First-principles data

r²SCAN predicts that cubic calcium metasilicate perovskite has a shear modulus (Hill average) of 170.8 GPa, a Young's modulus (Hill average) of 415.3 GPa, an elastic constant C11 of 390.9 GPa, an elastic constant C12 of 170.0 GPa and an elastic constant C44 of 228.8 GPa.
rigid-ion Morse (force field) predicts that Ba<sub>2</sub>ZrSnO<sub>6</sub> (P4/mmm) (biaxial ε<sub>∥</sub> = +1.5%, (100) plane) has a volume of 14.7 Å³/atom.
GGA-PBEsol gives minrecordite CaZnC<sub>2</sub>O<sub>6</sub> a lattice constant a of 4.821 Å, a lattice constant c of 15.92 Å, a density of 3.505 g/cm³ and a mean distance to the nearest neighbour of 1.481 Å. Experimentally, CaZnC2O6 (R-3) has a = 4.818, c = 16.029 Å (minrecordite) and a density of 3.45 g/cm³ (minrecordite).
SevenNet-l3i5 (machine-learned potential) gives Pd<sub>2</sub>GeSi (C222) (remark: doubtful: it relaxed to a cell whose proportions differ from the given one's by over 8%) an energy of formation of -0.31 eV/atom.
rev-vdW-DF2 predicts that HfZr<sub>2</sub>VTe<sub>8</sub> (P3m1) has an energy of formation of -0.72 eV/atom.
GGA-PBEsol gives rock-salt MgSe (Fm-3m) (+1.5% uniaxial strain along [110]) a lowest optical phonon at the zone centre (negative if imaginary) of 178.8 cm⁻¹, a mean electronic relative permittivity of 6.721 and a long-wavelength refractive index (mean over directions) of 2.592. Experiment gives unstrained MgSe (rock salt, Fm-3m) a refractive index of 2.44 (at 589 nm). Experiment gives unstrained MgSe (rock-salt, Fm-3m) an electronic permittivity of 5.95.
rVV10 predicts that WMo<sub>3</sub>O<sub>12</sub> (Pm) (+2.4% (001) biaxial strain, out-of-plane dimension fixed) has an energy relative to the unstrained cell of 11.73 meV/atom and a mean in-plane stress, positive in tension of 5.537 GPa.
GGA-PBE gives AuCuMn<sub>2</sub>As<sub>2</sub> (P-4m2) an energy of formation of 0.02 eV/atom.